Simulation summary

gas-phase dissociation BH(iPr)2⁺ → BH(iPr) + iPr⁺
functional: ωB97M-V//ωB97X-D3(BJ)
remark: not checked against measurements
D(0 K): 2.39 eV

a-HfO₂ (6.7 OH/nm²), F atom (bonded to C, and to Hf of the surface) of intact adsorbed CH2F2, coverage 0.84 × 10¹⁴ cm⁻²
functional: r²SCAN ΔSCF on r²SCAN+rVV10 geometries
remark: its lab check passed, but had no case like this; one small patch, and a learned potential made the glass
F 1s core ionization energy (relative to the vacuum level of the surface with no adsorbate, calibrated using one experimental peak): 692.70 eV

heavily W-doped α-Ga₂O₃ (R-3c), [W] = 6.5×10²⁰ cm⁻³ (1.56% of Ga sites), neutral dopants arranged periodically, fixed undoped r2SCAN cell, without spin-orbit interaction
functional: TASK on r²SCAN geometries
remark: not checked against measurements
fraction of the conduction band edge state on tungsten: 0.3 %
conduction band edge spin splitting (minority minus majority): 0.027 eV

non-crystalline In-Ga oxide of metal composition In:Ga = 1:1, In atom (with a share of the trapped electrons; neighbours O at 2.04, 2.17, 2.22 and 2.44 Å; nearest metal Ga at 2.79 Å; 1.78 Å from the defect) at an O vacancy with one H 4.3 Å away (charge -1; as H on metal; the missing O was bonded to 1 In and 2 Ga; the metals nearest to the vacant site are Ga at 1.6 Å, Ga at 1.7 Å, In at 1.8 Å, Ga at 2.7 Å and Ga at 4.2 Å)
functional: HSE06 on r²SCAN geometries
remark: such values missed their lab check, which had only other elements; a learned potential made the glass; metals trap two of the electrons, and in HSE06 such forms are almost never as stable as charge +1
¹¹⁵In quadrupolar coupling constant C_Q: 248 MHz
quadrupolar asymmetry parameter ηQ: 0.60

initially bare amorphous InGaZnO4, after replacing 6.0 O per nm² by 2 Cl each, removal of one surface atom as GaCl3(g), 1.16 nm² cell
functional: RPBE//r²SCAN+rVV10
remark: not checked against measurements; a rebuilt layer, which a real surface needn't reach; an upper bound; one patch of a glass that a learned potential made
energy cost of removal at the easiest site found, with any ligands abstracted from the surface: -0.24 eV

amorphous SiO2 of low density, reaction Si-O + HCl → Si-Cl + H-O of one molecule with one Si-O bond, at one 1.62 Å bond picked for a low transition state, with the attacked Si bonded to 4 O, and the leaving O to 2 Si at an angle of 123° to the bond
functional: PBE0-D3(BJ) on r²SCAN+rVV10 geometries
remark: barely checked against measurements; the glass is a bond-switching model; probably about 0.2 eV too low, to judge by coupled cluster on molecules; the attacked bond doesn't fully break
transition-state energy relative to the gas-phase molecule and pristine glass: 0.63 eV
barrier height from the molecule's lowest-energy configuration adjacent to the bond: 0.99 eV

bare Si(001) slab with the (2×1) reconstruction, band of the bend of SiH bonded to C and two Si (mixed with the C-Si stretch of SiH bonded to C and two Cl; skeletal bend at C bonded to four Si; the higher in wavenumber of 2 such; one mode per cell) at the reacting site after the step SiH2Cl2(g) → SiHCl2* + H* (at the two atoms of one dimer (bare Si and bare C)), cell covering 2.4 square nanometres
functional: PBEsol
remark: not checked against measurements; the product may have lower forms
infrared intensity per cell for polarization perpendicular to the surface: 3.8 km/mol

Si dangling bond (backed by three C) with the Si replaced by N, near the interface of SiO₂ on 4H-SiC(112̄0), interface 2, depth 0.8 Å on the 4H-SiC side
functional: HISS
remark: one site in one model; not checked against measurements
passivation reaction energy (negative if exothermic) exchanging atoms with N2 molecules and Si (Fermi level at mid-gap of 4H-SiC): 2.57 eV

decomposition of adsorbed CHC(O)CCHCO to adsorbed CHCC(CH)O and adsorbed CO on the Ir(100) surface
functional: harmonic transition-state theory on r²SCAN+rVV10//rev-vdW-DF2
remark: the same calculation in rev-vdW-DF2 missed its lab check on barriers
log10(kf/s⁻¹) at 200 °C: 10.9
log10(kf/s⁻¹) at 300 °C: 11.3
log10(kf/s⁻¹) at 400 °C: 11.5
log10 of the reverse rate constant in s⁻¹ at 300 °C, per site at unit coverages: 1.5

W_Hf near the a-HfO₂/a-SiO₂ interface, z = 0.3 Å into a-HfO₂ (z = 0 at interface 2), bonding neighbors: 7 O
functional: r²SCAN
remark: one site in one model; includes a wider rearrangement of the stack; not converged with the cell's size; the same calculation in HSE06 missed its lab check
Hubbard U of the defect level, U_eff, with q = -1 as the middle charge state: -0.07 eV
Hubbard U of the defect level, U_eff, with q = -2 as the middle charge state: 0.32 eV
Hubbard U of the defect level, U_eff, with q = -3 as the middle charge state: 1.11 eV

hexagonal V₂AlC [P6₃/mmc, No. 194], MAX phase, uniaxial tension along [101̄0], all other stress components relaxed
functional: r²SCAN
strain perpendicular to both the pulling direction and [1̄21̄0] at 1% axial extension: -0.3 %
strain perpendicular to both the pulling direction and [1̄21̄0] at 2.5% axial extension: -0.7 %
strain perpendicular to both the pulling direction and [1̄21̄0] at 5% axial extension: -1.3 %
strain perpendicular to both the pulling direction and [1̄21̄0] at 7.5% axial extension: -2.0 %
strain perpendicular to both the pulling direction and [1̄21̄0] at 10% axial extension: -2.8 %
strain perpendicular to both the pulling direction and [1̄21̄0] at 12.5% axial extension: -3.7 %

C [Fd-3m], S on C's site next to a vacancy of C, in its lowest form at each charge
functional: HSE06
transition level ε(0/−1) measured from the VBM: 3.70 eV
pressure dependence of the (0/-1) level above EV, d(ET − EV)/dP: 11 meV/GPa
d(EC − ET)/dp, 0/-1 level: -5 meV/GPa